transition-state theory on rev-vdW-DF2//r2SCAN+rVV10 (no better than guessing on published processes) gives the initial uptake of tricarbonyl(trimethylenemethane)ruthenium after the inhibitor hexanethiol (100 Pa; a layer with a one-molecule gap in each cell wherever it stays) on clean TiN(100) versus amorphous SiO2 with a surface OH density of 4.1 per nm² (gas-phase precursor at a pressure of 10 Pa) (remark: this method missed its lab check on sticking probabilities; first steps on ideal surfaces, not a film's selectivity; one patch of a glass that a learned potential made; the limits are for a further step that takes 1 s or no time; the reference surface relaxed to a lower form; the slab has a lower form; this approach missed its lab check on selectivity; uptake on TiN(100) is rough) a lower bound on log10 of the TiN(100):SiO2 uptake-rate ratio at 150 °C of -31.2, a lower bound on log10 of the TiN(100):SiO2 uptake-rate ratio at 250 °C of -25.6, a lower bound on log10 of the TiN(100):SiO2 uptake-rate ratio at 350 °C of -21.6, an upper limit of the base-10 logarithm of the uptake rate on TiN(100) relative to SiO2 at 150 °C of -23.4, an upper limit of the base-10 logarithm of the uptake rate on TiN(100) relative to SiO2 at 250 °C of -16.9 and an upper limit of the base-10 logarithm of the uptake rate on TiN(100) relative to SiO2 at 350 °C of -12.3.